Computed values

crystal; space group; case; functional; result
ZrIr; Cmcm; (131) surface; r2SCAN meta-GGA; surface energy γ 1.8 J m⁻²
ThNiSi3 (thorium nickel silicide); Cmmm, no. 65; -; r2SCAN meta-GGA; net spin moment 0.0 μ_B/atom